Calculated properties

Crystal & Space group & Theory & Magnetic moment on the yttrium atom [Bohr magnetons] \\
\hline
hexagonal YSc6Hf2 & P-6m2 & DFT (r2SCAN) & -0.31 \\